At the hybrid DFT (HSE06) level, GeSi$_2$ [#164] (+1% biaxial strain in the (0001) plane ({111} of the parent cubic lattice)) shows a calculated maximum gap around the Fermi energy of 1.087 eV and a calculated E$_{LUMO}$ − E$_{HOMO}$ of 1.087 eV.

According to r2SCAN+D3(BJ)-ATM, neutral Vac$_\text{S}$ (site 4 of 4) in MoVS$_4$ [#164] (48-site supercell) has a DOS near E$_F$ (about ±0.4 eV) of 0.175 states/eV per atom, a spin polarization ratio near the Fermi energy of -32.45 %, a net spin magnetic moment per cell of 7.407 μB and a maximum spin magnetic moment on a single atom of 0.845 μB.

According to DFT-PBEsol, SnCdSeTe [#160] has a DOS near E$_F$ (about ±0.2 eV) of 0.208 states/eV per atom and an average Fermi velocity of 5.034 10⁵ m/s.

According to SCAN, Sc$_\text{Hf}$ in hcp hafnium metal (on 1 of 36 sublattice sites) has a DOS near E$_F$ (about ±0.4 eV) of 0.791 states/eV per atom.

At the optB88-vdW level, MgZnO$_2$ [#26] (remark: doubtful: it includes the strain energy of another functional's geometry) shows a formation enthalpy of -2.4 eV/atom.

At the DFT (r2SCAN) level, HfZrTiGeO8 [I-4] (remark: doubtful: it includes the strain energy of another functional's geometry) shows a formation enthalpy of -3.2 eV/atom.

According to DFT-PBEsol, neutral V$_\text{Ti}$ in distrontium titanate [#71] (biaxially strained by -0.75% in the (100) plane, cell of 35 atoms) has a mean outward relaxation of the nearest neighbours around the defect of 0.115 Å and a largest displacement of a host atom of 0.221 Å.

At the DFT-PBE level, HfSSe [#156] shows an average electron effective mass of 0.51 mₑ.

At the r2SCAN+SOC level, PbSiGe$_2$ [#31] shows a DOS near E$_F$ (about ±0.2 eV) of 0.086 states/eV per atom.

At the DFT-PBE level, Sr$_3$GaN$_3$ [#176] shows an elastic modulus C$_{44}$ of 37.03 GPa, a ν$_{VRH}$ of 0.243, a longitudinal sound speed in the polycrystalline material of 4.926 km/s, a transverse sound velocity v$_t$ of the polycrystalline aggregate of 2.869 km/s and an elastic-constant Debye temperature T$_D$ of 352.0 K.

At the DFT-PBE level, the WMo$_2$(001) surface [#69] (d$_{slab}$ = 20.0 Å) (remark: doubtful: it includes the strain energy of another functional's geometry) shows a specific surface energy of 2.9 J m⁻².

According to DFT-PBEsol, La$_\text{Hf}$ in Na$_2$ZnHfO$_4$ [#12] (La doping level: 16.7%) (remark: doubtful) has a net spin magnetic moment per cell of 0.324 μB and a maximum spin magnetic moment on a single atom of 0.049 μB.

According to optB86b-vdW, the α-strontium disilicide(001) surface (d$_{slab}$ = 4.9 Å) (remark: doubtful: it includes the strain energy of another functional's geometry) has a specific surface energy of 1.0 J m⁻².

At the DFT (r2SCAN) level, the (010) surface of Mg3ZnCd2Te6 [Cm] (6.8 Å film) shows a calculated direct band gap of 2.335 eV.

At the HSE06@PBE level, the wurtzite magnesium monosulfide(10$\bar{1}$0) surface (d$_{slab}$ = 3.5 Å) shows an IP of 7.1 eV.

At the MACE-MPA-0 (machine-learned potential) level, neutral O$_\text{i}$ in antifluorite dimagnesium silicide (24-atom cell, Si-rich growth conditions) shows a defect formation energy of -3.7 eV.